Simulation summary

- diamond cubic Si in Fd-3m, Ge on Si's site next to interstitial Fe, charge +1, spin 3/2, about Cs symmetry, nucleus: Si with 4 Si at 2.36 to 2.43 Å and 1 Fe at 2.68 Å, 2.68 Å from the atom with the most spin: PBEsol on HSE06 geometries spin density integrated over the atom's Voronoi cell 0.012 electrons
- 4H-SiC, point defect C_i, 4H polytype, charge 0, spin 1, about Cs symmetry, nucleus: Si with 4 C at 1.78 to 1.89 Å, 2.64 Å from the atom with the most spin: HSE06 hybrid DFT spin density integrated over the atom's Voronoi cell 0.055 electrons, site-projected net spin of s character (PAW sphere) 0.011 electrons, local p-channel spin population (PAW-sphere projection) 0.020 electrons, d-orbital spin population in the atom's PAW sphere 0.015 electrons